Computed values

[SevenNet-l3i5 (machine-learned potential)] AuNb6Ni (space group #200): shear modulus (VRH average) = 46.99 GPa, isotropic Young's modulus in the Voigt–Reuss–Hill (VRH) scheme = 130.2 GPa, C11 = 291.9 GPa, C12 = 139.0 GPa, C44 = 33.55 GPa, Poisson's ratio (Hill) = 0.386
[DFT-HSE06] Ta3Ni (space group Pm-3n): shear modulus (VRH average) = 102.6 GPa, isotropic Young's modulus in the Voigt–Reuss–Hill (VRH) scheme = 265.6 GPa, C11 = 432.3 GPa, C12 = 106.8 GPa, C44 = 74.68 GPa, highest Gamma-point phonon wavenumber of the calculated cell = 283.3 cm^-1
[PET-MAD-S 1.6 (machine-learned potential)] CuGa2LiSe4 (space group #82): shear modulus (VRH average) = 23.78 GPa, isotropic Young's modulus in the Voigt–Reuss–Hill (VRH) scheme = 61.63 GPa, C11 = 70.19 GPa, C12 = 38.68 GPa, C13 = 41.07 GPa, C33 = 70.62 GPa
[SevenNet-0 (machine-learned potential)] As2O2Se (space group I4/mmm): shear modulus (VRH average) = 30.06 GPa, isotropic Young's modulus in the Voigt–Reuss–Hill (VRH) scheme = 81.18 GPa, C11 = 157.2 GPa, C12 = 140.7 GPa, C13 = 33.21 GPa, C33 = 128.7 GPa
[SevenNet-l3i5 (machine-learned potential)] B6P2AsSb3 (space group P3m1): shear modulus (VRH average) = 66.37 GPa, isotropic Young's modulus in the Voigt–Reuss–Hill (VRH) scheme = 165.6 GPa, C11 = 190.7 GPa, C12 = 63.51 GPa, C13 = 59.31 GPa, C33 = 242.7 GPa
[DFT-PBEsol] Au2MgS4Si (space group #31): shear modulus (VRH average) = 15.61 GPa, isotropic Young's modulus in the Voigt–Reuss–Hill (VRH) scheme = 41.32 GPa, Poisson's ratio (Hill) = 0.323, longitudinal wave speed c_L in a polycrystal = 3.230 km/s, transverse wave speed c_T in a polycrystalline solid = 1.651 km/s
[SevenNet-0 (machine-learned potential)] Ba2SiZn (space group #38): shear modulus (VRH average) = 10.25 GPa, isotropic Young's modulus in the Voigt–Reuss–Hill (VRH) scheme = 26.95 GPa, Poisson's ratio (Hill) = 0.315, longitudinal wave speed c_L in a polycrystal = 2.927 km/s, transverse wave speed c_T in a polycrystalline solid = 1.522 km/s, Debye temperature from elastic wave velocities = 155.7 K
[DFT-PBEsol] B2O4SSeY2 (space group #8): shear modulus (VRH average) = 18.57 GPa, isotropic Young's modulus in the Voigt–Reuss–Hill (VRH) scheme = 50.45 GPa, highest Gamma-point phonon wavenumber of the calculated cell = 1481 cm^-1, ΔE_mix vs. Cmc21 YBO2Se and Cmc21 YBO2S = 5.659 meV/atom, Poisson's ratio (Hill) = 0.359, longitudinal wave speed c_L in a polycrystal = 5.023 km/s
[HSE03] AgIn2Sc (space group #225): shear modulus (VRH average) = 18.77 GPa, isotropic Young's modulus in the Voigt–Reuss–Hill (VRH) scheme = 51.36 GPa, C11 = 86.09 GPa, C12 = 54.65 GPa, C44 = 21.12 GPa, Poisson's ratio (Hill) = 0.369
[MACE-MPA-0 (machine-learned potential)] BeN2OSr3 (space group #123): shear modulus (VRH average) = 38.88 GPa, isotropic Young's modulus in the Voigt–Reuss–Hill (VRH) scheme = 99.95 GPa, C11 = 146.8 GPa, C12 = 40.82 GPa, C13 = 43.64 GPa, C33 = 148.6 GPa
[PET-OMat-S (machine-learned potential)] CdIrZn2 (space group #119): shear modulus (VRH average) = 33.02 GPa, isotropic Young's modulus in the Voigt–Reuss–Hill (VRH) scheme = 91.55 GPa, C11 = 151.6 GPa, C12 = 145.7 GPa, C13 = 104.9 GPa, C33 = 192.4 GPa
[PET-OMAD-S (machine-learned potential)] H2HfSe (space group #31): shear modulus (VRH average) = 69.05 GPa, isotropic Young's modulus in the Voigt–Reuss–Hill (VRH) scheme = 170.5 GPa, Poisson's ratio (Hill) = 0.234, longitudinal wave speed c_L in a polycrystal = 4.611 km/s, transverse wave speed c_T in a polycrystalline solid = 2.716 km/s, Debye temperature from elastic wave velocities = 396.9 K
[PET-MAD-S 1.6 (machine-learned potential)] GaKPo2 (space group #140): shear modulus (VRH average) = 13.39 GPa, isotropic Young's modulus in the Voigt–Reuss–Hill (VRH) scheme = 33.23 GPa, C11 = 34.81 GPa, C12 = 14.00 GPa, C13 = 9.93 GPa, C33 = 58.43 GPa
[SevenNet-l3i5 (machine-learned potential)] AgAlHg2Se4 (space group #121): shear modulus (VRH average) = 13.66 GPa, isotropic Young's modulus in the Voigt–Reuss–Hill (VRH) scheme = 37.24 GPa, C11 = 58.96 GPa, C12 = 39.93 GPa, C13 = 39.60 GPa, C33 = 53.41 GPa
[Stillinger-Weber (force field)] Cd5HgSe2Te4 (space group #5): shear modulus (VRH average) = 21.31 GPa, isotropic Young's modulus in the Voigt–Reuss–Hill (VRH) scheme = 55.34 GPa, highest Gamma-point phonon wavenumber of the calculated cell = 232.0 cm^-1, ΔE_mix vs. I-4m2 Hg3SeTe2 and I-4m2 Cd3SeTe2 = 3.942 meV/atom, Poisson's ratio (Hill) = 0.298, longitudinal wave speed c_L in a polycrystal = 3.451 km/s
[MACE-MPA-0 (machine-learned potential)] CuRu2W (space group #40): shear modulus (VRH average) = 88.72 GPa, isotropic Young's modulus in the Voigt–Reuss–Hill (VRH) scheme = 241.3 GPa, Poisson's ratio (Hill) = 0.360, longitudinal wave speed c_L in a polycrystal = 5.503 km/s, transverse wave speed c_T in a polycrystalline solid = 2.573 km/s, Debye temperature from elastic wave velocities = 358.5 K